formula & space group & system & theory & remark & result \\
\hline
Rh-Ni-Cu-Al compound Rh3Ni2CuAl6 & C2/m & silver atom occupying a rhodium lattice site (site 1 of 2), 1 in 9 & hybrid DFT (HSE06) & - & density of electronic states g(E) within roughly 0.4 eV on either side of the Fermi level 0.320 states/eV per atom \\
As3Se4 & R-3m & two-dimensional (2D) nanosheet, 2 layers & HISS & doubtful & density of electronic states g(E) within roughly 0.2 eV on either side of the Fermi level 0.346 states/eV per atom \\
Ni-Ag-Cu-Al compound NiAgCu2Al6 & P3m1 & (11-20) face, 6.2 Å film & DFT (PBEsol) & - & surface formation energy 1.3 J/m^2 \\
YIr3 & C2/m & - & r2SCAN+rVV10 & - & volume 17 Å³ per atom \\